First-principles data

ruthenium aluminide in No. 221, ledge along [1-10] on the (110)-oriented surface, stepped (4 4 -1) surface, 11.9 Å terraces separated by unreconstructed monolayer-high steps, edge termination favored by PBEsol at the middle of the chemical potential range, least coordinated site Al with 7 neighbors, 0.5 Al atoms per period above the bulk-plus-terrace count, evaluated for the Al atom having 7 neighbors in a 3.09 Å radius / DFT (PBEsol) / displacement u⊥ from the bulk lattice site (normal to the vicinal plane, positive outwards) -0.16 Å / average relative bond-length change Δd/d_bulk -2.6 %
cobalt disilicide, [11-2]-oriented open step edge on the (111) face, CaF2-type, unreconstructed vicinal (132), 7.5 Å wide terraces terminated by a complete Si-Co-Si trilayer, monolayer-high step, lowest-energy edge (PBEsol, midpoint of the chemical potential range), 1 extra Si per period beyond the bulk and terrace composition, least coordinated atom Si (CN = 5), at the Si site with CN = 5 within 2.76 Å / DFT (PBEsol) / displacement u⊥ from the bulk lattice site (normal to the vicinal plane, positive outwards) -0.21 Å / average relative bond-length change Δd/d_bulk -3.6 %
rhodium in No. 225, kink in the close-packed A ledge with a square microfacet on the (111) surface plane, averaged over rhodium atoms having 9 neighbors within a 3.20 Å radius, from high-index (9 7 13) without reconstruction, 6.7 Å between kinks, terraces of width 8.9 Å / DFT (PBEsol) / displacement u⊥ from the bulk lattice site (normal to the vicinal plane, positive outwards) -0.06 Å / average relative bond-length change Δd/d_bulk -0.9 % / centre of gravity of the occupied d states referenced to the Fermi energy -2.61 eV
nickel monoaluminide in No. 221, ledge along [1-10] on the (110)-oriented surface, stepped (3 3 -1) surface, 8.6 Å terraces separated by unreconstructed monolayer-high steps, edge termination favored by PBEsol at the middle of the chemical potential range, least coordinated site Al with 7 neighbors, 0.5 Al atoms per period above the bulk-plus-terrace count, evaluated for the Ni atom having 9 neighbors in a 2.98 Å radius / DFT (PBEsol) / displacement u⊥ from the bulk lattice site (normal to the vicinal plane, positive outwards) -0.17 Å / average relative bond-length change Δd/d_bulk -2.0 % / centre of gravity of the occupied d states referenced to the Fermi energy -2.00 eV
iridium (310) in No. 225, slab thickness 15.8 Å, relaxed 1×1 surface cell, interlayer spacing at the cut 0.61 Å, Ir at a depth of 0.54 Å from the outermost atom / DFT (r2SCAN) / atomic displacement along the outward surface normal from the bulk-truncated position -0.11 Å / lateral displacement relative to the bulk-terminated position 0.03 Å / Bader charge -0.06 e / minimum Ir-Ir distance 2.64 Å
scandium trialuminide, {100}-microfaceted close-packed step (A step) on the (111) surface, L12 structure, unreconstructed, one layer high, from the vicinal (223) surface with terraces 11.6 Å wide, lowest-energy edge termination in PBEsol at midway chemical potentials, whose least coordinated atom is Sc with 7 neighbours, with 0.33 more Sc atoms per period than the crystal and its terraces would have, mean over the Al atoms with 9 neighbours within 3.46 Å / DFT (PBEsol) / displacement u⊥ from the bulk lattice site (normal to the vicinal plane, positive outwards) 0.14 Å / average relative bond-length change Δd/d_bulk 0.7 %
nickel disilicide, {100}-microfaceted close-packed step (A step) on the (111) surface, fluorite phase, monolayer step from vicinal (223), unreconstructed 15.4 Å terraces topped by an intact Si-Ni-Si triple layer, edge termination ranked second in stability by PBEsol at the middle of the chemical potential range, its most undercoordinated atom Si with 5 neighbors, 1 extra Si per repeat unit beyond bulk and terraces, values for the Si having 8 neighbors out to 2.80 Å / DFT (PBEsol) / displacement u⊥ from the bulk lattice site (normal to the vicinal plane, positive outwards) 0.08 Å / average relative bond-length change Δd/d_bulk 0.5 %
ruthenium in No. 194, [1-100]-oriented open step edge on the (0001) face, mean for Ru atoms coordinated by 11 atoms within 3.15 Å, non-reconstructed (1 1 -2 14) vicinal with terraces of width 9.4 Å, averaged over the alternating pair of single-height steps / DFT (PBEsol) / displacement u⊥ from the bulk lattice site (normal to the vicinal plane, positive outwards) 0.03 Å / average relative bond-length change Δd/d_bulk -0.4 % / centre of gravity of the occupied d states referenced to the Fermi energy -3.18 eV